| Formula | Symmetry | Method | Mean atomic volume [Å^3/atom] |
|---|---|---|---|
| Cu8Ga2Al | C2/m | r2SCAN | 12.2 |